Compound  Space group  Theory  K0 [GPa]  measured
ZnLa  #221  LDA  56  -
bcc molybdenum  -  r²SCAN  275  bulk modulus 261.2 GPa (bcc, polycrystal, 298 K)
Zn3CuO4  #8  MACE-MPA-0 (machine-learned potential)  123  -
AlGa2Sb2As  #156  GGA-PBE  50  -